amorphous ternary oxide containing indium and gallium in a mole ratio of 1 to 2, Ga atom (bonded to 5 O; to 4 O without the defect; 2.51 Å from the defect) at interstitial H (charge -1; as a hydroxyl; nearest metals Ga at 2.3 Å, Ga at 2.5 Å, In at 2.5 Å, Ga at 2.9 Å and In at 3.0 Å) by LAK on r2SCAN geometries (remark: such values missed their lab check; a learned potential made the glass; metals trap two of the electrons, and in HSE06 such forms are almost never as stable as charge +1; includes a lasting rearrangement of the glass) -> ⁷¹Ga NMR quadrupolar coupling parameter C_Q -18.5 MHz
Si2Cl6 adsorbed at 1.8 C6H6 nm⁻² precoverage on the Si-terminated tetragonal MoSi2(112) surface, slab area 1.65 × 10⁻¹⁴ cm² per cell by rev-vdW-DF2 (remark: this method missed its lab check on clean surfaces; the clean surface's cell may differ in width) -> adsorption energy penalty vs. the clean surface (positive = weaker binding) -0.16 eV